First-principles data

Crystal; System; Functional; Remark; (+2/0) charge transition level above the VBM of amorphous InGaZnO4 [eV]
near-interface oxygen vacancy in a-SiO2/a-InGaZnO4, structural model 2; at a depth of 3.4 Å in amorphous InGaZnO4 from interface 2, with 1 Ga, 1 In and 1 Zn nearest neighbors; r2SCAN meta-GGA; "one site in one model; the glass itself may hold the carrier; includes a wider rearrangement of the stack; a lower structure may be missing; the same calculation in HSE06 missed its lab check"; 1.36